wurtzite CdS [P63mc], Sb substituting for S, 1 in 18 by DFT (PBEsol) -> largest single-site spin moment (m_max) 0.207 μB
AuCrS2 [R-3m] by DFT (PBEsol) -> largest single-site spin moment (m_max) 2.771 μB
trigonal Zn2MgTe3 [P3m1], point defect v_Zn× (site 4 of 4), 36-atom simulation cell by DFT-LDA -> largest single-site spin moment (m_max) 0.009 μB
Li6VCl8 [Fm-3m] by rSCAN -> largest single-site spin moment (m_max) 2.643 μB
O3-potassium chromium disulfide by SCAN -> largest single-site spin moment (m_max) 3.027 μB; vs observed: ordered moment 3.04 μB (for Cr, powder neutron diffraction)
(110)-oriented B2 CdGd surface, thickness t = 21.0 Å by r2SCAN meta-GGA -> largest single-site spin moment (m_max) 7.413 μB
rhombohedral CuGaInO4 [R3m] by DFT (PBE) -> largest single-site spin moment (m_max) 0.617 μB
tetragonal zinc thiochromite [I41/amd] by DFT-LDA (remark: doubtful: the moment doesn't fit the electron count, so bands are partly filled on this k-mesh) -> largest single-site spin moment (m_max) 3.199 μB